First-principles data

B_Si defect coordinated to 4 Ti and 2 Si at site 3 in plane 1 of Si/a-Ti0.50Si0.50 junction sample 7; r²SCAN (VASP, unrelaxed, k points: 2); bulk-to-site segregation energy -0.52 eV; change in n-type Schottky barrier height 0.08 eV
P for Si in the film (site 6, with 9 Ti as neighbours) at a contact of amorphous Ti0.62(Si,Ge)0.38 on Si0.5Ge0.5, sample 1; HSE06 + spin-orbit coupling; bulk-to-site segregation energy -1.48 eV; change in n-type Schottky barrier height -0.013 eV
sample 4 of the a-Ti0.50(Si,Ge)0.50/Si0.5Ge0.5 contact stack with As in place of Ge in the film (site 6, coordination shell of 7 Ti, 1 Ge and 1 Si); HSE06 (VASP, unrelaxed, k points: 2); bulk-to-site segregation energy -1.25 eV; change in n-type Schottky barrier height 0.02 eV
substitutional B on Si site 4 (3 Ti, 2 Ge and 2 Si neighbors) in the amorphous Ti0.50(Si,Ge)0.50 contact layer on Si0.5Ge0.5 (sample 4); r²SCAN (VASP, relaxed, cells: 2); bulk-to-site segregation energy -0.46 eV; change in n-type Schottky barrier height 0.008 eV; extra volume due to the impurity atom -0.990 Å³